Computed values

Calculations on Zr-substituted GaAs (F-43m, Ga-site dopant fraction 6.25%, dopant concentration 1.4×10²¹ cm⁻³) (periodic array of neutral dopants, at the undoped r2SCAN lattice, no spin-orbit coupling) with r²SCAN (remark: not checked against measurements) yield a centroid of the second-lowest minority-spin Zr d band in the conduction band, measured from the valence band maximum of 4.07 eV, a minimum of the second-lowest minority-spin Zr d-derived conduction-band level relative to the valence band maximum of 3.42 eV, an upper limit of the second-lowest minority-spin zirconium d level inside the conduction band, above the VBM of 4.48 eV, a filling fraction of the second-lowest Zr d level in the conduction band for the minority spin of 0.0 % and a Zr character of the second-lowest minority-spin Zr-d level in the CB of 30 %.